Simulation summary

Within r²SCAN, the Pt₂Ta (001) surface (space group Cmcm, orthorhombic) (11.8 Å thin film) is found to have a mean distance to the nearest neighbour of 2.686 Å, a distance between the film's outermost nuclei of 9.454 Å and a shortest distance between two atoms of 2.675 Å.

A slab cut parallel to the (010) plane of RuNb₃ (~9 Å thick ({110} of the parent cubic lattice), outermost Nb replaced by V) was studied in GGA-PBEsol, where its mean distance to the nearest neighbour equals 2.537 Å, its height between the outermost atoms equals 6.341 Å and its distance from a replaced site to the nearest atom of the rest of the film equals 2.460 Å.

the Ti₂HfC₂N (112̄0) surface (space group P3m1, trigonal) (7.8 Å thin film) was studied in r²SCAN, where its mean distance to the nearest neighbour equals 2.094 Å, its distance between the film's outermost nuclei equals 6.331 Å and its shortest distance between two atoms equals 2.010 Å.

Within r²SCAN, the FeSc₅ (100) surface (space group C2/m, monoclinic) (5.1 Å thin film) is found to have a mean distance to the nearest neighbour of 2.767 Å, a distance between the film's outermost nuclei of 2.955 Å and a shortest distance between two atoms of 2.681 Å.

Within r²SCAN+D3(BJ), an atomically thin sheet of V₂ZrHfS₈ (space group C2/m, monoclinic) (2-layer stack) is found to have a mean distance to the nearest neighbour of 2.373 Å, a height between the outermost atoms of 8.664 Å and a mean spacing of the layers of 5.756 Å.

Within GGA-PBEsol, the (10-10) surface of In2Sn7 (space group P-31m) (9.9 Å film) is found to have a mean distance to the nearest neighbour of 3.082 Å, a distance between the film's outermost nuclei of 7.909 Å and a shortest distance between two atoms of 3.030 Å.

Within r²SCAN, the (010) surface of Sr3Cd2P4 (space group C2/m) (8.6 Å film) is found to have a mean distance to the nearest neighbour of 2.601 Å, a distance between the film's outermost nuclei of 6.948 Å and a shortest distance between two atoms of 2.175 Å.

Within r²SCAN, the In₃CuAg₃ (0001) surface (space group P6₃/mmc, hexagonal) (11.2 Å thin film) is found to have a mean distance to the nearest neighbour of 2.719 Å, a distance between the film's outermost nuclei of 9.280 Å and a shortest distance between two atoms of 2.707 Å.

Within r²SCAN, the (100) surface of Y5PtSe4 (space group I4/mmm) (8.0 Å film) is found to have a mean distance to the nearest neighbour of 2.811 Å, a distance between the film's outermost nuclei of 6.681 Å and a shortest distance between two atoms of 2.655 Å.

Within GGA-PBEsol, the Ni₅PdFe₆ (010) surface (space group Cmmm, orthorhombic) (10.6 Å thin film) is found to have a mean distance to the nearest neighbour of 2.442 Å, a distance between the film's outermost nuclei of 8.838 Å and a shortest distance between two atoms of 2.390 Å.

the Ir₅Fe (010) surface (space group Cm, monoclinic) (6.8 Å thin film) was studied in r²SCAN, where its mean distance to the nearest neighbour equals 2.565 Å, its distance between the film's outermost nuclei equals 5.195 Å and its shortest distance between two atoms equals 2.516 Å.

Within r²SCAN, the (100) surface of MgNb2Ir2 (space group P4/mbm) (7.6 Å film) is found to have a mean distance to the nearest neighbour of 2.674 Å, a distance between the film's outermost nuclei of 6.222 Å and a shortest distance between two atoms of 2.609 Å.

the Sc₅Y₂N₇ (100) surface (space group C2/m, monoclinic) (10.2 Å thin film) was studied in HSE, where its mean distance to the nearest neighbour equals 2.164 Å, its distance between the film's outermost nuclei equals 9.614 Å and its shortest distance between two atoms equals 2.109 Å.

the HgP₂ (100) surface (space group Pna2₁, orthorhombic) (9.8 Å thin film) was studied in HSE, where its mean distance to the nearest neighbour equals 2.283 Å, its distance between the film's outermost nuclei equals 7.678 Å and its shortest distance between two atoms equals 2.169 Å.

The (110) surface of Mg3Zn2In (space group P4/mmm) (6.9 Å film) was studied in r²SCAN, where its mean distance to the nearest neighbour equals 2.858 Å, its distance between the film's outermost nuclei equals 4.944 Å and its shortest distance between two atoms equals 2.732 Å.

Within r²SCAN, the RuTiSi (100) surface (space group Pnma, orthorhombic) (6.0 Å thin film) is found to have a mean distance to the nearest neighbour of 2.412 Å, a distance between the film's outermost nuclei of 5.264 Å and a shortest distance between two atoms of 2.337 Å.